Simulation summary

According to DFT-r2SCAN, RuFe [Pm-3m] has a density ρ of 9.99 g/cm³, a decomposition energy (negative if stable) of 48 meV/atom, an E_coh of 5.43 eV atom⁻¹ and a density of states at the Fermi level of 0.72 per eV per atom.